With GGA-PBEsol, we obtain for NbTe (P6_3/mmc, no. 194) a volume of 22.7 Å³/atom.
With r²SCAN, we obtain for Ir7RhNi2 (P3m1, no. 156) (uniaxial [0001] strain of +3%, laterally clamped) a mean distance to the nearest neighbour of 2.659 Å, a shortest distance from Ni to its first shell of neighbours of 2.601 Å and a longest distance from Ni to its first shell of neighbours of 2.710 Å.
With GGA-PBEsol, we obtain for CePd2Al3In5 (Cm, no. 8) a lattice constant a of 12.15 Å, a lattice constant b of 4.677 Å, a lattice constant c of 9.394 Å, a density of 7.392 g/cm³, a mean distance to the nearest neighbour of 2.677 Å and a β of the conventional cell of 122.0 °.
Calculations on NiAg2Cu5 (Pmmm, no. 47) with LDA yield a density of states within about 0.2 eV of the Fermi level of 0.361 states/eV per atom.
With vdW-DF-cx, we obtain for LaCuPb (P6_3mc, no. 186) (biaxially strained by -1.5% in the (10-10) plane) a density of states within about 0.2 eV of the Fermi level of 0.204 states/eV per atom.
With GGA-PBEsol, we obtain for CaLaAlS4 (P2_1/m, no. 11) a volume of 22.6 Å³/atom.
With r2SCAN+rVV10, we obtain for Lu2Cu2SrPbS6 (Amm2, no. 38) a volume of 20.7 Å³/atom.
Calculations on β1-Cu3Al (Fm-3m) (+0.5% uniaxial strain along [111]) with HSE yield a calculated band gap of 0.00 eV.